Q: What does optB86b-vdW on r²SCAN geometries give for an In atom occupying a Rh lattice site (In_Rh) in RhSi (No. 62) (chemical potentials bounded by the elemental phases or spontaneous vacancy formation, competing compounds not considered) (remark: not checked against measurements)?
A: The In impurity formation energy in the Rh-rich limit, referenced to bulk In is 2.90 eV and the In impurity formation energy in the Si-rich limit, referenced to bulk In is 1.34 eV.

Q: What does ωB97M-V/SMD//B3LYP-D4 give for the aqueous cleavage of the Si-N bond of SiF3-NHSiH3 (a cluster model of silicon nitride) by water (2 further explicit waters, in pure water, associative path) (remark: this method missed its lab check)?
A: The reactant-complex free energy at 25 °C, referenced to the free reactants is 21.4 kJ/mol, the first transition-state free energy referenced to the reactants at infinite separation (silicon–oxygen bond formation, 25 °C) is 25.2 kJ/mol, the free energy of intermediate 1 (adduct) at 25 °C with respect to the separated reactants is 7.4 kJ/mol, the ΔG‡(TS2) with respect to the separated reactants for Si–O bond formation at 25 °C is 41.0 kJ/mol, the relative Gibbs energy of the adduct INT2 (25 °C, separated reactants as zero) is 38.8 kJ/mol and the Gibbs free energy of TS3 (Si-O bond cleavage and H transfer) relative to the separated reactants at 25 °C is 39.8 kJ/mol.

Q: What does r²SCAN give for Sb at the Σ13 (320)[001] symmetric tilt grain boundary in fcc Cu (A = 0.69 nm² per solute) (remark: only its sign was checked against measurements)?
A: The Rice-Wang change in work of separation per solute atom, solute at its most stable site on either fracture surface (negative if embrittling) is -1.34 eV and the change in ideal work of separation per area, solute in its most stable free-surface site on either side is -0.31 J/m2.

Q: What does DFT-LDA give for (Mg, Sb) co-doped anatase TiO2 (1 Mg_Ti + 2 Sb_Ti in 16 f.u.) (lowest-energy configuration found, zero stress, space group C2, axes of the ideal anatase cell with a ≤ b) (remark: the same calculation in PBEsol on the r2SCAN+rVV10 structure missed its lab check)?
A: The ion-clamped dielectric constant in the a direction is 6.03, the ε∞ along b is 6.03 and the ε∞ (E ∥ c) is 5.72.